When LaPbSbO6 in P312 is calculated with DFT-PBEsol, the K_0 is 126 GPa.
We ran DFT-PBEsol on AgHg2InTeSe3 in Cm and found that its K_0 is 50 GPa.
We ran DFT-PBEsol on LaCu2Zn2 in I4/mmm and found that its K_0 is 87 GPa.
When MgCd2STe2 in P3m1 is calculated with DFT-PBEsol, the K_0 is 43 GPa.
When Sc2RhNi in P4/mmm is calculated with MACE-MPA-0 (machine-learned potential), the K_0 is 123 GPa.
We ran SevenNet-0 (machine-learned potential) on Zr3Ti3CoSe2 in P-62m and found that its K_0 is 104 GPa.
We ran DFT-PBEsol on HfZrTa2Ge2 in I4mm and found that its K_0 is 165 GPa.
When NbPdGa in P-6m2 is calculated with DFT-PBEsol, the K_0 is 184 GPa.
When W4MoC5 in P-6m2 is calculated with PET-OMat-S (machine-learned potential), the K_0 is 370 GPa.
When Sc2PdCu2 in I4/mmm is calculated with SevenNet-l3i5 (machine-learned potential), the K_0 is 114 GPa.
We ran DFT-PBEsol on Hf2SnSb3 in P-4m2 and found that its K_0 is 97 GPa.
We ran rVV10 on AlGa3S4F4 in P3m1 and found that its K_0 is 38 GPa.